Formula	Symmetry	Functional	Energy of formation [eV per atom]
Be4ZrC3	#166	PBE	-0.34